First-principles data

Within DFT-r2SCAN, Ti₄AuC₂Sb(112̄0) surface (No. 187) (6.2 Å thick film) is found to have a surface energy of 1.85 J/m².